First-principles data

Within r2SCAN+U, the strontium europium manganese oxide SrEuMnO4 (I4mm) is found to have an average Bader volume per Sr atom of 15.7 Å3, an average Bader volume per Eu atom of 16.4 Å3, an average Bader volume per Mn atom of 6.8 Å3 and an average Bader volume per O atom of 12.9 Å3.
Within r2SCAN, CoPd2Ag (P4/mmm) is found to have an average Bader volume per Co atom of 10.7 Å3, an average Bader volume per Pd atom of 16.2 Å3 and an average Bader volume per Ag atom of 15.9 Å3.
Within r2SCAN, intermetallic VCo3Ni12 (P4/mmm) is found to have an average Bader volume per V atom of 9.0 Å3, an average Bader volume per Co atom of 10.4 Å3 and an average Bader volume per Ni atom of 11.0 Å3.
intermetallic YMg4Ga2 (P4_2/mnm) was studied in r2SCAN, where its average Bader volume per Mg atom equals 9.9 Å3.
the vanadium cobalt silicide VCoSi (Pnma) was studied in r2SCAN, where its average Bader volume per V atom equals 9.9 Å3, its average Bader volume per Co atom equals 12.7 Å3 and its average Bader volume per Si atom equals 13.2 Å3.
the cesium rhodium chloride Cs2RhCl6 (Fm-3m) was studied in r2SCAN+rVV10, where its average Bader volume per Cs atom equals 34.4 Å3, its average Bader volume per Rh atom equals 12.6 Å3 and its average Bader volume per Cl atom equals 29.0 Å3.
Within r2SCAN+U, La7AgMn8O23 (Pm) is found to have an average Bader volume per Ag atom of 19.1 Å3, an average Bader volume per La atom of 17.5 Å3, an average Bader volume per Mn atom of 8.0 Å3 and an average Bader volume per O atom of 11.9 Å3.
Within r2SCAN, the titanium tantalum sulfide TiTa3S6 (P6_322) is found to have an average Bader volume per Ti atom of 10.1 Å3, an average Bader volume per Ta atom of 13.3 Å3 and an average Bader volume per S atom of 21.8 Å3.
intermetallic La3ScMg (C2/m) was studied in r2SCAN, where its average Bader volume per La atom equals 34.5 Å3, its average Bader volume per Sc atom equals 25.7 Å3 and its average Bader volume per Mg atom equals 29.5 Å3.
intermetallic Sr3Al2 (Cmmm) was studied in r2SCAN, where its average Bader volume per Al atom equals 43.5 Å3.
Within r2SCAN, Tb3CoGaS7 (P63) is found to have an average Bader volume per Tb atom of 16.0 Å3, an average Bader volume per Co atom of 10.6 Å3, an average Bader volume per Ga atom of 11.4 Å3 and an average Bader volume per S atom of 25.2 Å3.
Within r2SCAN, the calcium nickel nitride CaNiN (P4/mmm) is found to have an average Bader volume per Ca atom of 12.8 Å3, an average Bader volume per Ni atom of 18.2 Å3 and an average Bader volume per N atom of 13.6 Å3.
Within r2SCAN, intermetallic CoIrPt14 (Amm2) is found to have an average Bader volume per Co atom of 9.8 Å3, an average Bader volume per Ir atom of 15.3 Å3 and an average Bader volume per Pt atom of 15.5 Å3.
intermetallic Ba2LaIr (R3m) was studied in r2SCAN, where its average Bader volume per Ba atom equals 51.7 Å3, its average Bader volume per La atom equals 37.0 Å3 and its average Bader volume per Ir atom equals 40.0 Å3.
Within r2SCAN, Co6GeSi (P4/mmm) is found to have an average Bader volume per Co atom of 10.8 Å3, an average Bader volume per Ge atom of 13.2 Å3 and an average Bader volume per Si atom of 11.4 Å3.
Within r2SCAN, CrCo2Pt9 (P4/mmm) is found to have an average Bader volume per Cr atom of 9.4 Å3, an average Bader volume per Co atom of 9.8 Å3 and an average Bader volume per Pt atom of 16.2 Å3.
Within r2SCAN+U+rVV10, the cesium mercury nickel bromide Cs2Hg2NiBr8 (C2/m) is found to have an average Bader volume per Cs atom of 35.7 Å3, an average Bader volume per Hg atom of 25.4 Å3, an average Bader volume per Ni atom of 12.7 Å3 and an average Bader volume per Br atom of 36.9 Å3.
SrFeN2 (P21/c) was studied in r2SCAN, where its average Bader volume per Sr atom equals 17.5 Å3, its average Bader volume per Fe atom equals 9.2 Å3 and its average Bader volume per N atom equals 15.8 Å3.
Within r2SCAN, intermetallic HfRuRhSn (I-4m2) is found to have an average Bader volume per Hf atom of 12.6 Å3, an average Bader volume per Ru atom of 18.8 Å3, an average Bader volume per Rh atom of 18.4 Å3 and an average Bader volume per Sn atom of 16.6 Å3.
Within r2SCAN, intermetallic Ce3Sn7 (Cmmm) is found to have an average Bader volume per Ce atom of 22.6 Å3 and an average Bader volume per Sn atom of 29.6 Å3.
Cs2OsI2Cl4 (I4/mmm) was studied in r2SCAN+rVV10, where its average Bader volume per Cs atom equals 37.1 Å3, its average Bader volume per Os atom equals 15.1 Å3, its average Bader volume per I atom equals 43.4 Å3 and its average Bader volume per Cl atom equals 29.8 Å3.
intermetallic CoIr5Ga4 (P4/mmm) was studied in r2SCAN, where its average Bader volume per Co atom equals 9.6 Å3, its average Bader volume per Ir atom equals 17.7 Å3 and its average Bader volume per Ga atom equals 9.6 Å3.
the uranium nickel silicide UNiSi (Pnma) was studied in r2SCAN, where its average Bader volume per U atom equals 20.0 Å3, its average Bader volume per Ni atom equals 13.9 Å3 and its average Bader volume per Si atom equals 16.7 Å3.
Within r2SCAN+U+rVV10, Co(CO3)(O2) (P1) is found to have an average Bader volume per Co atom of 9.7 Å3, an average Bader volume per C atom of 2.8 Å3 and an average Bader volume per O atom of 13.8 Å3.